DFT results

formula & space group & functional & remark & result \\
\hline
Fm-3m Ag(100) on R-3 CaSnO3(01-12), fit 2 & - & r²SCAN+rVV10 & - & shortest distance across 2.32 Å; interface dipole 0.595 eV \\
P63/mmc Ti(0001) on Fm-3m SrTe(100) & - & r²SCAN+rVV10 & this method failed a lab check: work of separation & work of separation 1.28 J/m² \\
monoclinic CdCa2As2 & Cm & r2SCAN & - & formation energy -1.12 eV per atom \\
interface between Rh and AlGaSb2(001) & - & r²SCAN with HSE06 band edges & this method failed a lab check: a barrier's change between two contacts on one III–V crystal; this method failed a lab check: a barrier's change between two nitrides or other such compounds on Si or Ge & electron barrier 0.591 eV; hole barrier 0.257 eV \\
Fm-3m Cu(110) covered by I4/mmm Hf3Te2(001), coincidence cell 2 & - & r²SCAN+rVV10 & - & work of separation 1.11 J/m²; shortest distance across 2.63 Å; contact potential -0.479 eV \\
Fm-3m Co2MnGe(111) on P-3m1 Pd3P2S8(0001) & - & r²SCAN+rVV10 & - & shortest distance across 2.17 Å; interface dipole -1.54 eV \\
R-3m GaGeTe(0001) with a P6_3/mmc WS2(0001) overlayer & - & r²SCAN+rVV10 with HSE06 band edges & - & valence offset (film less substrate) -0.590 eV; conduction offset (film less substrate) 0.110 eV \\
junction between Ca0.5Pb0.5HfO3 and BaSnO3 on BaSnO3(001) & - & a dielectric-dependent hybrid with spin–orbit coupling & - & hole barrier from the first layer into the second 1.39 eV; computed first layer's gap 4.43 eV; computed second layer's gap 3.03 eV \\
Al(111)/single-layer ZrNCl junction & - & r²SCAN+rVV10 with HSE06 band edges & this method failed a lab check: a barrier's change between two contacts, against spectra & electron barrier 0.196 eV; hole barrier 2.69 eV \\
Pt(111) on a CdF2(110) substrate & - & r²SCAN+rVV10 & this method failed a lab check: a work of adhesion's change between two substrates & work of separation 0.980 J/m²; work of adhesion (at most twice the metal's surface energy) 0.985 J/m²; contact angle 122 degrees \\
junction between Zn0.875Cd0.125Se and Zn0.75Cd0.1875Mg0.0625S0.375Se0.625 on Zn0.875Cd0.125Se(001) & - & HSE06 with spin–orbit coupling & - & electron barrier from the first layer into the second -0.00813 eV; hole barrier from the first layer into the second 0.210 eV; computed first layer's gap 2.14 eV; computed second layer's gap 2.34 eV \\
P4_2/mnm SnO2(101) with a Pnma K2SO4(100) overlayer & - & r²SCAN+rVV10 with HSE06 band edges & - & valence offset (film less substrate) 1.43 eV; conduction offset (film less substrate) 6.16 eV \\
Fm-3m Au(110)/Amm2 La4O4Se3(110) & - & r²SCAN+rVV10 with HSE06 band edges & this method failed a lab check: a barrier's change between two metals on one substrate & electron barrier 1.24 eV; hole barrier 0.987 eV \\
Ia-3 La2O3(110) covered by Fm-3m Pd(110), coincidence cell 2 & - & r²SCAN+rVV10 & - & shortest distance across 2.05 Å; interface dipole 2.29 eV \\
P-6m2 InSe(0001) covered by P4/mmm TiAlN2(001) [rock salt (100)] & - & r²SCAN+rVV10 & this method failed a lab check: work of separation & work of separation 0.944 J/m² \\
Pbcn MgTe2O5(001) with a Fd-3m Ca2Nb2O7(110) overlayer & - & r²SCAN+rVV10 with HSE06 band edges & - & valence offset (film less substrate) -0.730 eV; conduction offset (film less substrate) -1.07 eV \\
Rh(111) on ZrO2(001) (baddeleyite structure) & - & r²SCAN+rVV10 & this method failed a lab check: a work of adhesion's change between two substrates & work of separation 1.58 J/m²; work of adhesion (at most twice the metal's surface energy) 1.58 J/m²; contact angle 114 degrees \\
SO2F2 & P41212 & r²SCAN+rVV10 & - & formation energy -1.67 eV per atom \\
Immm Li2PdO2(001) on I-42m Zr3GeO8(101) & - & r²SCAN+rVV10 with HSE06 band edges & - & valence offset (film less substrate) 1.13 eV; conduction offset (film less substrate) -1.33 eV \\
I4/mcm SrS2(112) covered by R-3m PtTe(0001) & - & r²SCAN+rVV10 & this method failed a lab check: work of separation & work of separation 0.488 J/m² \\
P-4m2 Si3Ge(110) [diamond structure (100)] on Pnma CaZrO3(010), fit 2 & - & r²SCAN+rVV10 & - & work of separation 1.70 J/m²; shortest distance across 1.66 Å; interface dipole 1.63 eV \\
P4/nmm LaCuOSe(102) covered by Fm-3m LaS(100) & - & r²SCAN+rVV10 & this method failed a lab check: work of separation & work of separation 1.10 J/m² \\
Pnma CsPbBr3(010) with a Fm-3m NaBr(100) overlayer & - & r²SCAN+rVV10 with HSE06 band edges & - & valence offset (film less substrate) -1.50 eV; conduction offset (film less substrate) 2.17 eV \\
P4mm BaTiO3(110) with a R-3m KSmS2(10-14) overlayer, coincidence cell 2 & - & r²SCAN+rVV10 with HSE06 band edges & 4f levels left out & valence offset (film less substrate) 2.17 eV; conduction offset (film less substrate) 1.97 eV \\
cubic Nb3Sb & Pm-3n & r2SCAN & - & bulk modulus 180 GPa \\
P2_1/c LaVO4(001) covered by R-3m YOF(0001) & - & r²SCAN+rVV10 & - & work of separation 0.874 J/m²; shortest distance across 2.27 Å; interface dipole -0.483 eV \\
Im-3m W(110)/Fd-3m Gd2Sn2O7(110) & - & r²SCAN+rVV10 with HSE06 band edges & this method failed a lab check: a barrier's change between two metals on one substrate; 4f levels left out & electron barrier 0.674 eV; hole barrier 3.88 eV \\
Fm-3m PbTe(100) covered by I-43d Bi4Ge3O12(100) & - & r²SCAN+rVV10 & - & work of separation 0.699 J/m²; shortest distance across 2.34 Å; interface dipole 1.29 eV \\
Fm-3m VN(100) covered by P-3m1 Ta2C(01-11) & - & r²SCAN+rVV10 & - & work of separation 2.95 J/m²; shortest distance across 2.10 Å; contact potential 0.720 eV \\
Si/Si0.90625Ge0.09375 on Si(110) & - & HSE06 with spin–orbit coupling & - & electron barrier from the first layer into the second 0.0224 eV; hole barrier from the first layer into the second -0.106 eV; computed first layer's gap 1.12 eV; computed second layer's gap 1.04 eV \\
F-43m LiZnN(110) covered by P-6m2 TaN(10-10), coincidence cell 2 & - & r²SCAN+rVV10 & this method failed a lab check: work of separation & work of separation 1.28 J/m² \\
Fd-3m ZnAl2O4(100) on Pm-3m SrTiO3(100), fit 2 & - & r²SCAN+rVV10 with HSE06 band edges & - & valence offset (film less substrate) -0.802 eV; conduction offset (film less substrate) 1.90 eV \\